DFT results

| compound | system | method | remark | core-level Cl 2p3/2 binding energy (from the Fermi level, calibrated to one measured line) [eV] |
|---|---|---|---|---|
| clean TiN(100) | Cl atom (in Cl2HSi; bonded to Si, and to Ti of the surface; one of 2 alike) of reacted SiHCl3 (split into Cl2HSi (on Ti) and Cl (on Ti)), adsorbed at an areal density of 0.86/nm² | RPBE ΔSCF on r²SCAN+rVV10 geometries | its lab check passed, but had no case like this; other products may be lower | 199.75 |